Simulation summary

- acetylacetonate transfer from adsorbed Al(acac) to the Rh(100) surface to leave a bare Al adatom, acac: acetylacetonate: rev-vdW-DF2 (remark: DFT didn't follow the whole path) Al-O distance in the transition state (breaking bond) 1.79 Å, magnitude of the transition state's imaginary frequency (rigid slab) 116 cm-1, net Bader charge on the adsorbate in the transition state 0.65 e, zero-point correction to the forward barrier 0.00 eV
- reaction Al(C2H5)2(dmap)* → Al(C2H5)2* + dmap* on Al/Cu-terminated θ-CuAl2(101), dmap: 1-dimethylamino-2-propoxide: rev-vdW-DF2 Al-O distance in the transition state (breaking bond) 2.72 Å, magnitude of the transition state's imaginary frequency (rigid slab) 79 cm-1, net Bader charge on the adsorbate in the transition state -0.64 e, zero-point correction to the forward barrier -0.01 eV